DFT results

r²SCAN gives Cs$_{3}$TeO$_{3}$F$_{3}$ [R3] a bulk modulus B of 33 GPa.
GFN1-xTB (tight binding) gives B7N5P2 [R3m] (+1.5% biaxial strain in the (11-20) plane) a calculated band gap of 0.72 eV.